Simulation summary

Al(N(CH3)2)(dmap) adsorbed on Al-terminated Ni2Al3(10-11), dmap: 1-dimethylamino-2-propoxide by rev-vdW-DF2 → minimum Al-Al bond length between adsorbate and surface 2.46 angstrom, shortest O–Al bond length between adsorbate and surface 1.95 angstrom, shortest N–Al bond length between adsorbate and surface 2.13 angstrom, max. C-C bond length (adsorbate) 1.53 angstrom, d(Al–O) in the adsorbate 1.87 angstrom, d(C–O) in the adsorbate 1.45 angstrom
AlH2(EtCp) adsorbed on Al-terminated NiAl(100) by rev-vdW-DF2 (remark: an adsorbate's ring lies on the surface, and has nearly left its metal) → minimum Al-Al bond length between adsorbate and surface 2.63 angstrom, shortest Al–Ni bond length between adsorbate and surface 2.66 angstrom, shortest C–Al bond length between adsorbate and surface 2.04 angstrom, shortest H–Al bond length between adsorbate and surface 1.76 angstrom, max. C-C bond length (adsorbate) 1.57 angstrom, d(Al–C) in the adsorbate 1.95 angstrom
Al(CH3)Cl2 adsorbed on Al/Co-terminated CoAl(110) precovered with 13.2 Al per nm², 0.91 nm² cell by rev-vdW-DF2 (remark: a bond is so stretched that an adsorbate may be little more than its pieces) → minimum Al-Al bond length between adsorbate and surface 2.61 angstrom, shortest Cl–Al bond length between adsorbate and surface 2.42 angstrom, d(Al–C) in the adsorbate 1.97 angstrom, d(C–H) in the adsorbate 1.10 angstrom, d(Al–Cl) in the adsorbate 2.72 angstrom
Al(CH₃)₃ adsorbed on aluminum-terminated Al₃Ta(110) after deposition of 17.2 at./nm² of aluminum, 1.4 nm² cell by rev-vdW-DF2 → minimum Al-Al bond length between adsorbate and surface 2.96 angstrom, largest Al-C bond length inside the adsorbate 2.00 angstrom
Al-terminated θ-CuAl₂(001) precovered with 2.2 dmap per nm², with AlI₃ adsorbed, 1.83 nm² cell, dmap: 1-dimethylamino-2-propoxide by rev-vdW-DF2 (remark: the surface itself rearranges) → minimum Al-Al bond length between adsorbate and surface 2.54 angstrom, shortest I–Al bond length between adsorbate and surface 2.97 angstrom, largest Al-I bond length inside the adsorbate 2.73 angstrom